Calculated properties

At the r²SCAN level, Ag3Bi5I12 (R3) (ISPIN = 1) shows a volume per atom of 42.0 Å^3/atom.

According to PBE plus HSE06's difference at one k-point, with HSE06 band edges, a 2 µm silicon layer with tellurium impurities and a doping concentration of 8×10^15 cm^-3 has a first defect level above the valence band maximum of 0.643 eV and a last level's depth below the conduction band minimum of 0.210 eV.

According to HSE06, Tl3AlTeI4 (P1) has a computed band gap E_g of 2.19 eV.

According to vdW-DF3-opt2, HfP2S6 (R3) has a theoretical density of 3.49 g/cc and a formation energy ΔE_cp relative to the most competing phases of -7 meV atom⁻¹.

At the r²SCAN+rVV10 level, LuCBr (C2/m) shows a volume per atom of 20.0 Å^3/atom.

According to r²SCAN, TlBiO2 (C2/c) has a theoretical density of 8.43 g/cc, a formation energy ΔE_cp relative to the most competing phases of 19 meV atom⁻¹ and a cohesive energy of the solid of 3.56 eV atom⁻¹.

Experiment gives CdI2 (phase not stated) a cohesive energy of 126.4 kcal/mol (298 K). Experiment gives CdI2 (α (C6), P-3m1) a density of 5.67 g/cm³. At the r²SCAN+rVV10 level, CdI2 (R-3m) shows a theoretical density of 5.65 g/cc, a formation energy ΔE_cp relative to the most competing phases of -80 meV atom⁻¹ and a cohesive energy of the solid of 2.12 eV atom⁻¹.

According to r²SCAN+rVV10, CsGeF3 (R3m) has a volume per atom of 20.3 Å^3/atom.

According to r²SCAN+rVV10, Th2H(NH2)N2 (Cm) has a volume per atom of 12.7 Å^3/atom.

At the r²SCAN level, CuGaO2:Mg (N_Mg = 10^20.45 cm⁻³, T_growth = 950 °C, anion share = 0.66, Cu share = 1) shows a log10 hole carrier concentration (cm-3) of 19.91 and a dopant supersaturation of -0.605 eV.

At the r²SCAN level, KZrSe2 (R-3m) shows a total magnetic moment per atom of 0.00 Bohr magnetons per atom.

According to r²SCAN+rVV10, NaC3 (P63/mmc) has an E_f of 0.02 eV atom⁻¹.